We ran r²SCAN on Y$_{12}$Ni$_{6}$In (211) [Im$\bar{3}$] and found that its specific surface energy is 1.21 J m⁻². We ran r2SCAN+rVV10 on the (10-11) surface of PrNHCl [P63mc] (remark: may be polar) and found that its specific surface energy is 0.87 J m⁻².